Calculated properties

Ge diffusion in the fcc Au matrix, away from grain boundaries | RPBE (remark: the same calculation in r2SCAN missed its lab check) | Em of the Ge–vacancy complex on Au sites: 0.35 eV